Simulation summary

Within r²SCAN, an O vacancy holding one H (charge 0; as H on metal; the missing O was bonded to 3 In and 1 Zn; nearest metals In at 1.8 Å, Zn at 2.2 Å, In at 2.5 Å, In at 2.7 Å and In at 2.8 Å) in underdense amorphous InGaZnO4 of density 5.53 g/cm³ (remark: not checked against measurements; a learned potential made the glass; it may ionize in a larger cell; this form is never the stable one in HSE06) is found to have a standard deviation of the whole ESR pattern from In, Ga and H hyperfine splittings of 259.8 mT, a standard deviation of the whole ESR pattern from In, Ga and H hyperfine splittings (without the nucleus that adds most) of 19.0 mT and a participation ratio of the spin (as a share of a cell of about 170 atoms) of 0.047.